ScSi2 (P6/mmm), on the lattice of YSi2 by PBEsol+U => lowest Γ-point phonon frequency excluding acoustic modes (imaginary reported as negative) 65.62 1/cm
LuCuSi (P6$_{3}$mc, No. 186) by PET-MAD-S 1.6 (machine-learned potential) (remark: doubtful) => lowest Γ-point phonon frequency excluding acoustic modes (imaginary reported as negative) 63.98 1/cm
Si$_{3}$Ge$_{7}$ (R3m, No. 160), ε$_{biax}$ = +1% in the (0001) plane by Tersoff (force field) => lowest Γ-point phonon frequency excluding acoustic modes (imaginary reported as negative) 63.48 1/cm
IrPdSi$_{2}$ (Pmn2$_{1}$, No. 31) by PET-OMat-S (machine-learned potential) => lowest Γ-point phonon frequency excluding acoustic modes (imaginary reported as negative) 84.86 1/cm